Simulation summary

1. a free-standing (110) film of 10 cation layers cut from monoclinic (P21/c) Hf0.5Zr0.5O2, Hf and Zr in alternate planes, bare: r²SCAN+rVV10 (remark: not checked against measurements) surface stress along the 5.27 Å cell edge (tensile positive) -2.53 N/m, τ⊥ (surface stress normal to the 5.27 Å cell edge, tension positive) 1.52 N/m, magnitude of the surface shear stress along the 5.27 Å cell edge 0.23 N/m
2. Pca2_1 ZrO2 (011) slab in vacuum (12 cation layers), polar along c, each face carrying 3 H2O per 38 Å² cell, with 1 H⁺ fewer on the positive face and 1 more on the negative face: r²SCAN+rVV10 (remark: not checked against measurements) surface stress along the 5.27 Å cell edge (tensile positive) -0.47 N/m, τ⊥ (surface stress normal to the 5.27 Å cell edge, tension positive) 0.90 N/m, magnitude of the surface shear stress along the 5.27 Å cell edge 0.07 N/m